Simulation summary

When a single N2 molecule on freestanding single-layer 1H-MoS2 with a V_MoS6 vacancy complex (one Mo and all six neighbouring S removed) is calculated with r2SCAN+rVV10 (remark: r2SCAN+rVV10 missed its lab check on the few such cases measured; the empty opening is metastable; the gas bonds to the opening on its way, and may stay there; the molecule can also react with the sheet), the energy at the translocation transition state relative to the isolated gas species and membrane is 0.036 eV and the activation energy for permeation from the physisorbed state is 0.17 eV.